Calculated properties

1. Al-doped m-ZrO<sub>2</sub> (P21/c), 6.25 cat% Al, with 1.56% compensating O vacancies, ε<sub>xx</sub> = ε<sub>yy</sub> = +2% referred to the polar phase's (111) plane, this phase's own lowest-energy orientation, one SQS realization, Zr<sub>30</sub>Al<sub>2</sub>O<sub>63</sub>: r2SCAN+rVV10 cell volume per cation 33.61 Å3, σ<sub>∥</sub> (mean in-plane stress, tensile positive) -2.1 GPa
2. CH<sub>3</sub>CH<sub>2</sub>CHC/Mo(110): r2SCAN+rVV10//rev-vdW-DF2 (remark: the same calculation in rev-vdW-DF2 missed its lab check; some starts fell apart, so it may be short-lived) formation energy with CH<sub>4</sub>(g) and H<sub>2</sub>(g) as reference states 2.51 eV
3. bare (10-10) face of AlN, Si atom (in SiH3; bonded to 3 H, and to N of the surface) of reacted SiH4 (split into SiH3 (on N) and H (on Al)), areal coverage of 1.08 per square nanometer: PBEsol ΔSCF on r2SCAN+rVV10 geometries (remark: its lab check passed, but had no case like this; other products may be lower) Si 2p3/2 core-electron binding energy (CEBE) from the adsorbate-free substrate's vacuum level on a scale anchored to one measured line 106.22 eV
4. zb-Al<sub>0.75</sub>Sc<sub>0.25</sub>N:In with In on 12.5% of cation sites, zero external stress, random alloy modelled by one Al<sub>30</sub>Sc<sub>12</sub>In<sub>6</sub>N<sub>48</sub> SQS: r2SCAN+rVV10 mean net Bader charge of Al 2.48 e, mean net Bader charge of Sc 1.87 e, mean net Bader charge of In 1.49 e, mean net Bader charge of N -2.21 e
5. substitutional F at the O site in amorphous InGaZnO<sub>4</sub> quenched at 3 K/ps, O site with bonds of 1.88 Å to Ga, 2.02 and 2.10 Å to Zn and 2.29 Å to In before substitution: HSE06 (remark: a learned potential made the glass; not checked against measurements; one site in one model) energy of the oxygen vacancy filling reaction with half a molecule of F<sub>2</sub> (defect charge 0 unfilled and +1 filled, Fermi level at the conduction band minimum, negative if favoured) -4.72 eV, energy of the oxygen vacancy filling reaction with half a molecule of F<sub>2</sub> (defect charge +2 unfilled and +1 filled, Fermi level at the conduction band minimum, negative if favoured) -4.35 eV
6. gas-phase dissociative electron attachment e⁻ + GeCl(NMe2) → GeCl⁻ + NMe2: CCSD(T)//ωB97X-D3(BJ) (remark: not checked against measurements) thermodynamic threshold energy at 0 K 2.13 eV
7. bare (110) face of tungsten, reaction Mo(CO)6 → Mo(CO)5* + CO* at a full inhibitor layer of trimethylamine (bound by NMe3 → C3H8N* + ½ H2; 3.4 per nm²), less one molecule per cell,, slab cell with a surface area of 1.48 nm²: optB88-vdW//r2SCAN+rVV10 (remark: not checked against measurements; the inhibitors move aside, over an unknown barrier) ΔE<sub>rxn</sub> (separated reactants → adsorbed products) -3.39 eV
8. grain-boundary self-diffusion of Rh along the Σ5 (310)[001] STGB in fcc Rh: PBEsol (remark: the same calculation in r2SCAN missed its lab check) E<sub>m</sub> of the Rh vacancy along [001] 0.89 eV, E<sub>m</sub> of the Rh vacancy along [1-30] 0.90 eV, Rh SIA migration energy along [001] 0.27 eV, Rh SIA migration energy along [1-30] 0.26 eV
9. gas-phase reaction MoO2F2 + NH3 → MoO2F(NH2) + HF: transition-state theory on r2SCAN-D4//PBE0-D3(BJ) (remark: not checked against measurements; the saddle lies below the separated products; the barrier from the reactants' complex may be much higher) log10 of the pseudo-first-order rate constant in s⁻¹ at 100 Pa of co-reactant and 200 °C -1.8, log10 of the pseudo-first-order rate constant in s⁻¹ at 100 Pa of co-reactant and 300 °C -1.0, log10 of the pseudo-first-order rate constant in s⁻¹ at 100 Pa of co-reactant and 400 °C -0.4
10. the gas-phase dissociative electron attachment e⁻ + WOCl4(NHMe2) → WCl4(NHMe2) + O⁻: r2SCAN-D4//ωB97X-D3(BJ) (remark: not checked against measurements) thermodynamic threshold energy at 0 K 4.58 eV
11. Si(100) (2×1) reconstructed surface with every dimer atom capped by one H, reaction Si-H* + SiHCl3 → Si-SiHCl2* + HCl, slab cell with a surface area of 1.18 nm²: rev-vdW-DF2//r2SCAN+rVV10 (remark: not checked against measurements) ΔE<sub>rxn</sub> (separated reactants → adsorbed products) 0.37 eV, E(separated products) − E(separated reactants) 0.50 eV, by-product desorption energy 0.13 eV
12. Ir(111), with a quarter layer of O in fcc hollows (2×2), C atom (bonded to 3 H and N; C-N 1.38 Å) of intact adsorbed SiMe3(NMe2), coverage 0.98 per nm²: r2SCAN+rVV10 (remark: at best metastable, as a reacted form is lower) distance from C to its nearest bonded H neighbour 1.09 Å, longest C-H bond distance 1.24 Å, vertical distance above the highest heavy atom of the adsorbate-free surface 1.8 Å